Calculations on orthorhombic K2CdSiTe4 [Fmm2] with AM05 (remark: doubtful: it includes the strain energy of another functional's geometry) yield an energy relative to the I-42m ordering with 100% unlike pairs of 27.72 meV atom⁻¹.